compound; space group; method; remark; result
MnPd3; P63/mmc; r²SCAN; doubtful; spin polarization around the Fermi energy -54.44 %
ErRu2GaC; No. 63; HSE12s; -; "spin polarization around the Fermi energy -2.77 %; largest on-site spin moment 3.036 μB"